1. Tl3NbS4 (I-43m): r²SCAN+rVV10 density 6.22 g/cm³, energy above competing phases -39 meV/atom, cohesive energy 4.04 eV/atom
2. CaMg2CdS4 (Pmn21, orthorhombic): DFT (r2SCAN) density 2.71 g/cm³, energy above competing phases 97 meV/atom, cohesive energy 3.86 eV/atom
3. FeS2O6F2 (P-1, triclinic): r²SCAN+U density 2.68 g/cm³, energy above competing phases -23 meV/atom
4. NaGeO(AsO4) (C2/c): DFT (r2SCAN) density 4.70 g/cm³, energy above competing phases -6 meV/atom, cohesive energy 4.46 eV/atom